Calculations on the beryllium–titanium complex (Be_Ga–Ti_Ga) in beta-Ga2O3 (charge 0, on the Ga site with 4 O at 1.84 to 1.87 Å and the Ga site with 6 O at 1.94 to 2.08 Å, atom: Be with 4 O at 1.61 to 1.87 Å, part of the defect) with DFT (r2SCAN) yield a ground-state q_Bader(Be) of 1.75 e.
Calculations on gaseous Cp (name: cyclopentadienyl radical) with G0W0@ωB97X-D3(BJ)//ωB97X-D3(BJ) (remark: not checked against measurements) yield an electron binding energy of occupied level 7, numbered downward from the highest with degenerate levels taken together of 13.7 eV, an electron binding energy of occupied level 8, numbered downward from the highest with degenerate levels taken together of 14.1 eV, an electron binding energy of occupied level 9, numbered downward from the highest with degenerate levels taken together of 17.6 eV, an electron binding energy of occupied level 10, numbered downward from the highest with degenerate levels taken together of 18.2 eV, an electron binding energy of occupied level 11, numbered downward from the highest with degenerate levels taken together of 22.1 eV and an electron binding energy of occupied level 12, numbered downward from the highest with degenerate levels taken together of 22.8 eV.
Calculations on the reaction Ge-Se + NH3 → Ge-NH2 + H-Se of one molecule with one Ge-Se bond in GeSe in non-crystalline form (for one representative 2.4 Å Ge–Se bond, attacked Ge coordinated by 4 Se, leaving Se by 2 Ge, Ge–Se–Ge angle 98°) with r2SCAN+rVV10 (remark: this method missed its lab check on reaction energies; a learned potential made the glass) yield a ΔG of reaction at 25 °C, 1 bar per gas of 1.66 eV, a ΔG of reaction at 400 °C, 1 bar per gas of 2.24 eV and a ΔG of reaction at 900 °C, 1 bar per gas of 2.94 eV.
With HSE06-D3(BJ)//r2SCAN+rVV10, we obtain for the ligand transfer F* + AlCl(CH3)2 → Cl* + AlF(CH3)2, which hands Cl to a top Zn atom (originally bonded to 4 F and 1 O; already with 1 Cl in place of as many F) on fluorine-passivated wurtzite ZnO(10-10) with 11.9 fluorine atoms per nm² (lateral cell area of 1.34 nm²) (remark: not checked against measurements; the surface is metastable, as it has a lower form) an energy of the most strongly bound state found relative to the separated reactants of -2.46 eV and an energy change from the most tightly bound state found to the separated products of 1.76 eV.
Calculations on an N atom (in C6H18HfN3; bonded to 2 C and Hf, and to Ta of the surface; one of 2 alike) of the adsorbed product of the step Hf(NMe2)4 → Hf(NMe2)3* + NMe2* on bare Ta(110) (coverage 0.81 per nm²) with PBEsol ΔSCF on r2SCAN+rVV10 geometries (remark: not checked against measurements; the product may have lower forms) yield a vacuum-referenced N 1s binding-energy shift (work function of the adsorbate-free surface added) vs. N bonded to 2 C and Hf in gas-phase tetrakis(dimethylamino)hafnium of 0.59 eV.
With rev-vdW-DF2, we obtain for the reaction NiCp(NO)* → Ni(cyclo[CCHCHCHCH])(NO)* + H* on Si-terminated NiSi2(111) precovered with 7.8 H per nm² (simulation cell of 1.15 nm² in the surface plane) (remark: this method missed its lab check on clean surfaces' barriers; the surface itself rearranges; the layer rearranges into a higher form than its reference, and a lower one may exist; it binds differently on the clean surface) a TS energy shift, covered minus clean surface, gas-referenced of 1.24 eV.
Calculations on zinc-blende-type Al0.67Sc0.33N alloyed with Zn and Hf at cation fractions of 8.33% and 8.33%, respectively (stress-free, Al24Sc16Hf4Zn4N48 SQS supercell, one configuration) with HSE06 on r2SCAN+rVV10 geometries (remark: not checked against measurements) yield a valence band top measured from that of the wurtzite phase, using anion alignment of 0.10 eV and a conduction band minimum relative to that of the wurtzite phase, anion-aligned of -0.34 eV.
With r2SCAN+rVV10, we obtain for Hf(MeCp)2Me(OMe) adsorbed on amorphous SiO2 with 4.1 Si-CH3 per nm² (coverage 0.69 × 10¹⁴ cm⁻², molecular state) (remark: one small patch, and a learned potential made the glass) a shift in the local vacuum level above the surface upon adsorption of 0.19 eV.
With harmonic transition-state theory on RPBE//rev-vdW-DF2, we obtain for the reaction SiH3CH3* → CH3* + SiH3* on Ni-terminated δ-Ni2Si(100) (axes b < a < c) precovered with 5.7 CO per nm² (simulation cell of 1.05 nm² in the surface plane) (remark: the layer rearranges into a higher form than its reference, and a lower one may exist; only an estimate, as no saddle converged) a log10 of the forward rate coefficient in s⁻¹ at 200 °C of -9.1, a log10 of the forward rate coefficient in s⁻¹ at 300 °C of -5.4, a log10 of the forward rate coefficient in s⁻¹ at 400 °C of -2.8, a log10 of the reverse rate constant in s⁻¹ at 300 °C, per site at unit coverages of 0.3 and a base-10 logarithm of the reaction probability per incident gas molecule at 300 °C, if not blocked by the layer of -18.4.
With DFT (r2SCAN), we obtain for a-In-Ga-Zn-O (In:Ga:Zn = 2:1:3) containing an O_i defect (remark: a learned potential made the glass; not checked against measurements; it may sooner change its charge at some sites; a lower hop is often missed; the sites that gave a value needn't be typical) a standard deviation over sites of the lowest single-hop barrier (charge -2, the spare oxide ion moves on) of 0.46 eV.
With DFT (r2SCAN), we obtain for interstitial K in Al7BN8 (Cm) (an ordered alloy) (remark: the guest may have taken a host atom's site; may be far off, from a poor partition) a Bader charge of the K atom in charge state 0 of 0.69 e.
Calculations on ruthenium at an interstitial site in Si2CN4 (Aea2, orthorhombic) with DFT (r2SCAN) yield a Bader charge of the Ru atom in charge state +3 of 1.27 e, a Bader charge of the Ru atom in charge state +1 of 0.86 e, a Bader charge of the Ru atom in charge state 0 of 0.81 e, a Bader charge of the Ru atom in charge state -2 of 0.66 e, a Bader charge of the Ru atom in charge state -3 of 0.73 e and a Bader charge of the Ru atom in charge state -4 of 0.68 e.
Calculations on an interstitial O atom close to the interface of a-Al2O3 with bixbyite-type In2O3(001) (interface 2, depth 0.4 Å into a-Al2O3, CN(Al) = 2 and CN(In) = 1 for charge +2, CN(Al) = 4 for charge -2) with hybrid DFT (HSE06) (remark: one site in one model; the defect moves or rebonds away from this site; its depth differs with its charge; this method missed its lab check) yield an effective correlation energy U_eff at charge state 0 of 1.49 eV and an effective correlation energy U_eff at charge state -1 of -0.23 eV.
Calculations on subsurface interstitial B under the Nb(110) surface (1.6 B atoms/nm², most stable site up to 2.15 Å deep) with r2SCAN+rVV10 on rescaled rev-vdW-DF2 geometries (remark: the same calculation in rev-vdW-DF2 missed its lab check on pure metals) yield an energy of absorption per B atom from BH3 gas with release of 3/2 H2 gas (negative if exothermic) of -1.24 eV and an energy relative to the adsorbed state B* of -0.30 eV.
Calculations on the reaction N-Si(NCO)3* + NH3 → N-Si(NCO)2(NH2)* + HNCO (co-reactant's ligand exchange; following N-H* + Si(NCO)4 → N-Si(NCO)3* + HNCO; the grafted Si is bonded to one NH of the surface) on β-Si3N4(0001) with 6.0 NH2 and 6.0 NH per nm² (1.50 nm² cell) with HSE06-D3(BJ)//r2SCAN+rVV10 (remark: r2SCAN+rVV10 missed its lab check on barriers; a higher saddle may lie on the way; other bonds change too) yield an effective activation barrier E_eff (maximum height of any state above any preceding state, desorption included) of 0.75 eV.
With hybrid DFT (HSE06), we obtain for a carbon vacancy close to the interface between a SiO2 overlayer and 4H-SiC(1-100) (4H-SiC side of interface 1, depth 3.7 Å, site with 4 Si neighbors) (remark: one site in one model) a total spin magnetization in charge state +1 of 1 μB, a shortest Si···Si separation across the vacancy, charge state +1 of 3.04 Å and a peak single-atom spin from Hirshfeld population analysis, on Si, in the +1 charge state of 0.39 μB.